r²SCAN, for the best-conducting or the mean polarisation gives tetragonal Na2TlW2Mo2O12 [No. 134] an energy of the lowest plasmon for the best-conducting or the mean polarisation of 1.97 eV.
r²SCAN, for the best-conducting or the mean polarisation gives monoclinic CaY3O2N2 [No. 12] an energy of the lowest plasmon for the best-conducting or the mean polarisation of 2.04 eV.
r²SCAN, for the best-conducting or the mean polarisation predicts that rhombohedral LiPdTe2 [No. 166] (remark: above a zero of ε1 at 0.83 eV that is too damped to count) has an energy of the lowest plasmon for the best-conducting or the mean polarisation of 6.78 eV.
r²SCAN, for the best-conducting or the mean polarisation predicts that trigonal Ca6Ti3Ta5N14 [No. 164] has an energy of the lowest plasmon for the best-conducting or the mean polarisation of 1.71 eV.
r²SCAN, for the best-conducting or the mean polarisation gives hexagonal MgTi2WN4 [No. 194] (remark: above a zero of ε1 at 0.28 eV that is too damped to count) an energy of the lowest plasmon for the best-conducting or the mean polarisation of 15.15 eV.
PBEsol, for the best-conducting or the mean polarisation predicts that LuMgHf2N4 [Imma] (wavelength: 633, thickness: 10) has an energy of the lowest plasmon for the best-conducting or the mean polarisation of 1.76 eV.
r²SCAN+rVV10, for the best-conducting or the mean polarisation predicts that Ba2MnTe6 [Amm2] (wavelength: 633, thickness: 10) (remark: above a zero of ε1 at 2.59 eV that is too damped to count) has an energy of the lowest plasmon for the best-conducting or the mean polarisation of 12.55 eV.
r²SCAN, for the best-conducting or the mean polarisation predicts that cubic TlNi8F24 [No. 200] (wavelength: 555, thickness: 200) has an energy of the lowest plasmon for the best-conducting or the mean polarisation of 1.47 eV.